First-principles data

Ir2RhAl3 (space group No. 123), neutral Ir vacancy, 24-atom cell | HISS | DOS within ~0.4 eV of EF: 0.191 states/eV per atom
Mg2VO4 (space group No. 227), Cl dopant on an O site, 1 in 16 | r2SCAN meta-GGA | DOS within ~0.4 eV of EF: 0.266 states/eV per atom | spin polarisation near the Fermi level: 99.99 % | total spin moment per cell: 5 μB | largest atomic spin magnetic moment: 1.690 μB